| Formula | Symmetry | Case | Theory | Remark | Result |
|---|---|---|---|---|---|
| amorphous Al₂O₃ with 7.2 OH/nm² | - | reaction C4H11O3Si* + H* → Si(nBu)(OH)3 at a full inhibitor layer of butyltrihydroxysilane (bound by Si(nBu)(OH)3 + OH* → SiC4H11O3* + H2O; 3.6 per nm²), 1.11 nm² supercell | r²SCAN+rVV10 | this method missed its lab check on layers' densities and losses; one patch of a glass that a learned potential made; the slab has a lower form | activation barrier 0.95 eV; reaction energy (to the adsorbed products) 0.78 eV; reaction energy (to the separated products) 2.72 eV; desorption energy of the gaseous product 1.95 eV |
| clean Mo(110) surface | - | C atom (in CF; bonded to F, and to 4 Mo of the surface) of reacted CF2 (split into CF (on Mo) and F (on Mo)), adsorbed at a surface density of 0.89 × 10¹⁴ per cm² | r²SCAN ΔSCF on r²SCAN+rVV10 geometries | its lab check passed, but had no case like this; other products may be lower | core-level C 1s binding energy (from the Fermi level, calibrated to one measured line) 284.34 eV |
| cyclo[CH₂CH₂CHCHCH]* dissociation to CpH* and H* over Hf/N-terminated HfN(100) | - | - | rev-vdW-DF2 | not checked against measurements; the program warned about an electronic state | reaction energy (each species adsorbed separately) 0.02 eV |
| zinc-blende InP | F-43m | Zr on In's site, charge +1, atom: In with 4 P at 2.55 to 2.60 Å, 4.2 Å from the defect | r²SCAN | - | Bader charge of In (ground state) 0.82 e; change in the Bader charge of In (from the perfect crystal) 0.00 e |